Calculated properties

Q: What does r2SCAN give for a Ga atom (bonded to 4 O; 2.85 Å from the defect) at an O vacancy holding one H (charge +1; as H on metal; the missing O was bonded to 1 In and 2 Zn; nearest metals Zn at 2.0 Å, In at 2.1 Å, Zn at 2.3 Å, Ga at 2.8 Å and Ga at 3.0 Å) in a-InGaZnO$_4$ (remark: not checked against measurements; a learned potential made the glass; without the cell's charged background, about 0.2 eV higher per unit of positive charge; with the core hole its sign may differ)?
A: The Ga 1s binding energy shift in the initial-state approximation, relative to the Ga mean in the pristine film is 0.12 eV and the initial-state Ga 1s core-level binding energy shift relative to the same atom in the defect-free structure is 0.11 eV.